YRhGa (space group Pnma); r2SCAN meta-GGA; absorptive part of the interband relative permittivity at 0.5 eV 40; absorptive part of the interband relative permittivity at 0.75 eV 41; absorptive part of the interband relative permittivity at 1 eV 30; absorptive part of the interband relative permittivity at 1.25 eV 26; absorptive part of the interband relative permittivity at 1.5 eV 21; absorptive part of the interband relative permittivity at 2 eV 17
Sc2V4Si3C3 (space group C2/c); r2SCAN meta-GGA; absorptive part of the interband relative permittivity at 3 eV 14; absorptive part of the interband relative permittivity at 5 eV 14
Ba₂Pd₃ (space group Cmce); r2SCAN meta-GGA; absorptive part of the interband relative permittivity at 0.5 eV 24; absorptive part of the interband relative permittivity at 0.75 eV 19; absorptive part of the interband relative permittivity at 1 eV 17; absorptive part of the interband relative permittivity at 1.25 eV 16; absorptive part of the interband relative permittivity at 1.5 eV 16; absorptive part of the interband relative permittivity at 2 eV 13
Ta2RhCu (space group P4mm); r2SCAN meta-GGA; absorptive part of the interband relative permittivity at 3 eV 22; absorptive part of the interband relative permittivity at 5 eV 12
TaIrB (space group Pmma); r2SCAN meta-GGA; absorptive part of the interband relative permittivity at 3 eV 21; absorptive part of the interband relative permittivity at 5 eV 13
NiIr₂Se₄ (space group Fd3̄m); r2SCAN meta-GGA; absorptive part of the interband relative permittivity at 3 eV 11; absorptive part of the interband relative permittivity at 5 eV 7.0
Ca2MgRh4As3 (space group P-4m2); r2SCAN meta-GGA; absorptive part of the interband relative permittivity at 0.5 eV 54; absorptive part of the interband relative permittivity at 0.75 eV 46; absorptive part of the interband relative permittivity at 1 eV 37; absorptive part of the interband relative permittivity at 1.25 eV 24; absorptive part of the interband relative permittivity at 1.5 eV 20; absorptive part of the interband relative permittivity at 2 eV 16
Y2MgZn3Ga4 (space group P-4m2); r2SCAN meta-GGA; absorptive part of the interband relative permittivity at 0.5 eV 53; absorptive part of the interband relative permittivity at 0.75 eV 30; absorptive part of the interband relative permittivity at 1 eV 30; absorptive part of the interband relative permittivity at 1.25 eV 27; absorptive part of the interband relative permittivity at 1.5 eV 33; absorptive part of the interband relative permittivity at 2 eV 26
HfNb2Au (space group P4mm); r2SCAN meta-GGA; absorptive part of the interband relative permittivity at 3 eV 16; absorptive part of the interband relative permittivity at 5 eV 9.9
Ti₄Ru₅Al (space group P4/mmm); r2SCAN meta-GGA; absorptive part of the interband relative permittivity at 0.5 eV 23; absorptive part of the interband relative permittivity at 0.75 eV 14; absorptive part of the interband relative permittivity at 1 eV 6.6; absorptive part of the interband relative permittivity at 1.25 eV 10; absorptive part of the interband relative permittivity at 1.5 eV 22; absorptive part of the interband relative permittivity at 2 eV 31
Pd6Zn5Sb (space group Cmmm); r2SCAN meta-GGA; absorptive part of the interband relative permittivity at 3 eV 9.0; absorptive part of the interband relative permittivity at 5 eV 8.6
Ge₅SbTe₄ (space group I4/mmm); r2SCAN+rVV10; absorptive part of the interband relative permittivity at 3 eV 9.7; absorptive part of the interband relative permittivity at 5 eV 1.3